Task: estimate the r2SCAN meta-GGA result for an In atom (bonded to 6 O; to 5 O without the defect; 2.65 Å from the defect) at interstitial H (charge +1; as a hydroxyl; nearest metals In at 2.5 Å, In at 2.6 Å, In at 2.8 Å, Ga at 2.9 Å and In at 3.0 Å) in a-In-Ga-O (cation ratio In:Ga = 2:1) (remark: not checked against measurements; a learned potential made the glass; includes a lasting rearrangement of the glass; without the cell's charged background, about 0.2 eV higher per unit of positive charge; with the core hole its sign may differ).
Answer: initial-state indium 1s core-electron binding energy minus its mean value in the film without defects -0.16 eV and In 1s BE shift (initial state only, same atom, defective minus pristine) 0.00 eV

Q: What does r2SCAN meta-GGA give for an In atom (with a share of the trapped electrons; neighbours O at 2.03, 2.16 and 2.19 Å; nearest metal Zn at 2.69 Å; 1.64 Å from the defect) at an O vacancy with one H 3.5 Å away (charge -1; as H on metal; the missing O was bonded to 2 In and 1 Zn; the metals nearest to the vacant site are In at 1.6 Å, Zn at 1.7 Å, Zn at 1.8 Å, In at 3.6 Å and Zn at 4.0 Å) in amorphous phase of In-Ga-Zn-O with 2:1:2 cation stoichiometry (remark: not checked against measurements; a learned potential made the glass; metals trap two of the electrons, and in HSE06 such forms are almost never as stable as charge +1; without the cell's charged background, about 0.2 eV higher per unit of positive charge; with the core hole its sign may differ)?
A: The initial-state indium 1s core-electron binding energy minus its mean value in the film without defects is 0.53 eV and the In 1s BE shift (initial state only, same atom, defective minus pristine) is 0.44 eV.

Task: estimate the r2SCAN meta-GGA result for an In atom (bonded to 5 O; 3.53 Å from the defect) at interstitial H (charge -1; as H on metal; nearest metals Zn at 1.6 Å, Zn at 1.7 Å, Zn at 2.7 Å, In at 2.9 Å and Zn at 3.2 Å) in a-In-Zn-O (cation ratio In:Zn = 1:3) (remark: not checked against measurements; a learned potential made the glass; usually not the lowest form at this charge; includes a lasting rearrangement of the glass; without the cell's charged background, about 0.2 eV higher per unit of positive charge; with the core hole its sign may differ).
Answer: initial-state indium 1s core-electron binding energy minus its mean value in the film without defects 0.17 eV and In 1s BE shift (initial state only, same atom, defective minus pristine) 0.08 eV

Q: What does r2SCAN meta-GGA give for an In atom (bonded to 6 O; to 5 O without the defect; 3.96 Å from the defect) at an O vacancy holding one H (charge +1; as H on metal; the missing O was bonded to 2 In and 2 Zn; nearest metals Zn at 2.2 Å, Zn at 2.3 Å, In at 2.3 Å, In at 2.6 Å and In at 3.0 Å) in a-In-Zn-O (cation ratio In:Zn = 2:1) (remark: not checked against measurements; a learned potential made the glass; without the cell's charged background, about 0.2 eV higher per unit of positive charge; with the core hole its sign may differ)?
A: The initial-state indium 1s core-electron binding energy minus its mean value in the film without defects is -0.10 eV and the In 1s BE shift (initial state only, same atom, defective minus pristine) is -0.05 eV.